First-principles data

monoclinic SrMgC4 (strontium magnesium carbide) (C2/m) by PBEsol → computed bandgap 1.38 eV
tetragonal intermetallic Ti3CuZn2(110) slab (P4/mmm), 3.9 Å thick film by r2SCAN+D3(BJ) → density of states N(E) averaged over approximately EF ± 0.2 eV 1.865 states/eV per atom
monoclinic As2Sb2Te2Se (P2_1/m) by r2SCAN+rVV10 → formation energy -0.05 eV/atom
RbKCdSn (Amm2) by PET-OMat-S (machine-learned potential) → volume 41.3 Å^3/atom
Ge7Si4C (Cm) by HSE06 → density of states N(E) averaged over approximately EF ± 0.4 eV 0.039 states/eV per atom
orthorhombic Al2FeCrMg2O8 (Imm2) by HSE06 (remark: not the ground state) → formation energy -2.57 eV/atom
TlOCl (Pmmn), sheet, 2 layers by HSE06+D3 → computed bandgap 2.12 eV
tetragonal intermetallic Y5Sc3 (P4mm), Y(i)⁰, periodic cell with 32 atoms by r2SCAN+rVV10+SOC → density of states N(E) averaged over approximately EF ± 0.4 eV 1.556 states/eV per atom
K2VBr6 (potassium vanadium bromide), slab model of the (111) surface, ca. 12 Å thick, in the ordered crystal's own setting, outermost K sites occupied by Cs by r2SCAN → spin polarization around the Fermi energy 99.97 %, largest atomic spin magnetic moment 1.167 μ_B
hexagonal thorium disilicide (P6/mmm), V(Si)⁰, silicon-rich, 24 atoms/cell by r2SCAN → E_form 0.26 eV
β-Nb2C (P-31m), Pb substituting for Nb, 1 in 18 by MACE-MPA-0 (machine-learned potential) → ΔE_sub 3.35 eV
Mn2Nb Laves phase(10-10) slab, 4.1 Å thick film by PBEsol → net spin moment 0.30 Bohr magnetons per atom
orthorhombic Cu2SiSSe2 (Cmc2_1) by MS-PBEl → computed bandgap 1.10 eV
monoclinic LaYO4 (lanthanum yttrium oxide) (Cm) by MACE-MPA-0 (machine-learned potential) → isotropic shear modulus μ (Hill approximation) 46.56 GPa, VRH Young's modulus 125.5 GPa, VRH Poisson's ratio 0.347, longitudinal acoustic velocity (polycrystalline average) 5.958 km/s, transverse wave speed cT in a polycrystalline solid 2.884 km/s, Debye temperature from elastic constants 396.4 K
rhombohedral TiW2Si2C5 (R3m), In(Si) (site 2 of 2), site fraction 1/8 by PBEsol → ΔE_sub 2.32 eV
trigonal Sn2TiTe6 (tin titanium telluride) (P-31m) by rev-vdW-DF2 → formation energy -0.28 eV/atom
orthorhombic Pt2B (platinum boride) (Pnnm), (010) slab, 11.2 Å thick film by HSE06 → workfunction 5.01 eV
cubic Sc4P3Se (Pm-3m) by HSEsol → VRH Poisson's ratio 0.217, longitudinal acoustic velocity (polycrystalline average) 7.275 km/s, transverse wave speed cT in a polycrystalline solid 4.371 km/s, Debye temperature from elastic constants 544.6 K
rhombohedral intermetallic Mg3Ga (R-3m), Ge(Ga) (site 1 of 2), site fraction 1/8 by r2SCAN → ΔE_sub 0.02 eV
RbGaPH (P3m1) by HSE06 → lattice parameter a 3.963 Å, length of lattice vector c 6.341 Å, crystal density 3.603 g cm⁻³, average nearest-neighbor distance ⟨dNN⟩ 2.094 Å, closest atom–atom distance 1.640 Å
L12 TaCo3 (Pm-3m) by r2SCAN+SOC → density of states N(E) averaged over approximately EF ± 0.4 eV 0.812 states/eV per atom
Hf2Pt3 (I4/mmm) by PET-OMAD-S (machine-learned potential) → formation energy -1.10 eV/atom
monoclinic NbSnPt2S8 (niobium tin platinum sulfide) (C2/m), Pt(S)⁰ (site 2 of 4), periodic cell with 24 atoms by optB88-vdW (remark: doubtful: the average over energy may be far from the value at the Fermi level itself, and can even change the other way) → density of states N(E) averaged over approximately EF ± 0.4 eV 0.216 states/eV per atom
CdI2-type silicon(IV) sulfide by GW (G₀W₀@r2SCAN) → computed max. energy gap near EF 2.558 eV, computed energy gap between occupied and unoccupied states 2.558 eV
Mn3Fe4 (R3m), (11-20) surface, 6.1 Å film by MACE-MPA-0 (machine-learned potential) (remark: not the ground state) → surface energy 2.80 J/m2
orthorhombic ScNbP (scandium niobium phosphide) (Pnma), (110) slab, 9.4 Å thick film by PBEsol → workfunction 3.63 eV
MgYSc4Se8 (R3m), S substituting for Se (next to 1 Mg and 3 Sc), 1 in 16 by r2SCAN → lattice parameter a 7.937 Å, length of lattice vector c 19.73 Å, average distance from the dopant site to its 4 nearest neighbors 2.592 Å, volume change per atom -0.856 %
corundum-type divanadium trioxide, Zr(V), site fraction 1/16 by TASK → density of states N(E) averaged over approximately EF ± 0.4 eV 0.557 states/eV per atom, spin polarization around the Fermi energy 100 %, total magnetic moment per cell 31 μ_B, largest atomic spin magnetic moment 2.109 μ_B
rhombohedral intermetallic Co4PtNi2(11-20) slab (R3m), 5.1 Å thick film by EAM (force field) → surface energy 2.29 J/m2
rhombohedral CsCrTe2 (cesium chromium telluride) (R3m) by PBEsol → computed max. energy gap near EF 0.618 eV, computed energy gap between occupied and unoccupied states 0.618 eV
hexagonal Cr4GeC2As (P-6m2), Si(C), site fraction 1/8 by HSE06 → density of states N(E) averaged over approximately EF ± 0.4 eV 0.206 states/eV per atom, spin polarization around the Fermi energy 2.66 %, total magnetic moment per cell 44.12 μ_B, largest atomic spin magnetic moment 2.944 μ_B
cubic Ba3AlO (barium aluminum oxide) (Pm-3m) by LDA → formation energy -1.34 eV/atom